Computed values

Formula & Case & Method & Remark & Segregation energy from its most stable site in bulk Cu (negative if bound) (most stable site) [eV] \\
\hline
aluminum at a coherent Σ3 (111)[1$\bar{1}$0] twin boundary in face-centered cubic copper & with 1.51 solute atoms per square nanometre & DFT-PBEsol & the same calculation in r2SCAN missed its lab check; the solute's site lies off the boundary plane & 0.00 \\